r2SCAN meta-GGA predicts that tetragonal ScNiPt<sub>4</sub>Ga<sub>2</sub> (space group P4/mmm, no. 123) has a local magnetic moment on Ni of 0.34 Bohr magnetons.
r²SCAN+U+rVV10 predicts that trigonal K<sub>3</sub>NaMn<sub>2</sub>Cl<sub>9</sub> (space group P-3m1, no. 164) has a local magnetic moment on Mn of 4.15 Bohr magnetons.
r²SCAN+U+rVV10 gives Li3MoBr8 (space group P2) a local magnetic moment on Mo of 1.58 Bohr magnetons.
r2SCAN meta-GGA predicts that Cu(HSO4)2 (space group P21/c) has a local magnetic moment on Cu of 0.74 Bohr magnetons.